Simulation summary

We ran HSE06 on the (10-10) surface plane of hexagonal Hg2U (No. 191) (thickness t = 4.4 Å) and found that its calculated energy gap is 0.0 eV. When hexagonal CdO (No. 194) is calculated with r2SCAN, the calculated energy gap is 0.2 eV. In the lab, CdO (phase not stated) shows a band gap of 0.84 eV (indirect). When the (010) surface plane of monoclinic GeInTe3 (No. 11) (thickness t = 10.6 Å) is calculated with LDA, the calculated energy gap is 0.0 eV. We ran HSE06 on rhombohedral Ag7In6 (No. 166) and found that its calculated energy gap is 0.0 eV. When the (11-20) surface of CsLaTe2 (R3m) (11.7 Å film) is calculated with HISS, the calculated energy gap is 2.4 eV. When the (100) surface of SrAgAl2Si (Imm2) (6.3 Å film) is calculated with r2SCAN, the calculated energy gap is 0.0 eV. We ran PBEsol on the (110) surface plane of tetragonal Cu4Rh3 (No. 139) (thickness t = 9.4 Å) and found that its calculated energy gap is 0.0 eV. When tetragonal CsKSe4Tl2 (No. 97) is calculated with mBJ+SOC, the calculated energy gap is 1.7 eV. When the (100) surface plane of orthorhombic InN4ScY2 (No. 25) (thickness t = 11.9 Å) is calculated with HSE06, the calculated energy gap is 2.1 eV. We ran HSE06 on a (001) film of In2PdZr (thickness: approx. 10 Å, indexing: ordered cell) and found that its calculated energy gap is 0.0 eV. We ran r2SCAN+SOC on orthorhombic Bi2ClISe2 (No. 31) and found that its calculated energy gap is 1.0 eV. When HfCrP (P-62m) is calculated with r2SCAN+rVV10, the calculated energy gap is 0.0 eV. When orthorhombic Au8In2PbSb4Sn (No. 65) is calculated with r2SCAN, the calculated energy gap is 0.0 eV. When tetragonal F4KMoNaO2 (No. 129) is calculated with HISS, the calculated energy gap is 4.3 eV. We ran PBEsol on the (010) surface plane of orthorhombic Sn2SrTe3 (No. 71) (thickness t = 9.6 Å) and found that its calculated energy gap is 0.7 eV. When the (010) surface of PdIn2 (Fddd) (4.9 Å film) is calculated with HSE06, the calculated energy gap is 0.0 eV.